1. amorphous Al2O3 with 7.2 OH/nm², reaction OH* + Hacac → acac* + H2O (Hacac = acetylacetone (enol)), A = 1.11 nm², P = 10 Pa: transition-state theory on HSE06-D3(BJ)//r²SCAN+rVV10 (remark: not checked against measurements; one patch of a glass that a learned potential made; other bonds change too; the slab has a lower form) Arrhenius activation energy for desorption of the gaseous product at 250 °C 0.65 eV, log10 of the desorption rate constant of the gaseous product in s⁻¹ at 250 °C 10.3